- Ag3Sn4 (P-1): GAM density of states within about 0.4 eV of the Fermi level 0.388 states/eV per atom
- GePdTi (P-62m), Sb on the Pd site, 11.1% Sb substitution: r²SCAN+SOC density of states within about 0.4 eV of the Fermi level 0.649 states/eV per atom
- BaInPt4 (F-43m), neutral In on the Pt site, supercell size: 24 atoms: PBEsol density of states within about 0.4 eV of the Fermi level 0.354 states/eV per atom
- Ag2Mo5 (I4/mmm): WC density of states within about 0.4 eV of the Fermi level 0.829 states/eV per atom
- Cu7Sn (Fm-3m), neutral Cu-on-Sn antisite, 32-atom cell: AM05 density of states within about 0.4 eV of the Fermi level 0.286 states/eV per atom
- Zr8C4O3 (C2/m), neutral O vacancy (site 1 of 2), 30-atom cell: r²SCAN+D3(BJ)-ATM density of states within about 0.4 eV of the Fermi level 0.325 states/eV per atom
- BiCuMg14 (P-6m2), Al on the Mg site (next to 12 Mg), 2.38% Al substitution: HSE12s density of states within about 0.4 eV of the Fermi level 0.337 states/eV per atom
- ordered Ir3In0.5Al0.5 (P4/mmm), neutral Ir on the Al site, supercell size: 32 atoms: PBEsol density of states within about 0.4 eV of the Fermi level 0.892 states/eV per atom
- rock salt CrN (Fm-3m), Ir on the Cr site, on 1 of 16 sublattice sites: r2SCAN (remark: not the ground state) density of states within about 0.4 eV of the Fermi level 0.339 states/eV per atom, spin polarisation near the Fermi level 93.11 %, net spin moment of the cell 45 μB, largest spin moment on one atom 2.661 μB
- Ba5Ag2Sn (Fmmm): r²SCAN+SOC density of states within about 0.4 eV of the Fermi level 0.884 states/eV per atom
- AuPt6W (P4/mmm), neutral W on the Au site, supercell size: 32 atoms: PBEsol density of states within about 0.4 eV of the Fermi level 0.721 states/eV per atom
- HfTe3 (P21/m), vanadium on the Hf site, on 1 of 8 sublattice sites: HSE06 density of states within about 0.4 eV of the Fermi level 0.216 states/eV per atom, spin polarisation near the Fermi level -5.03 %, largest spin moment on one atom 2.098 μB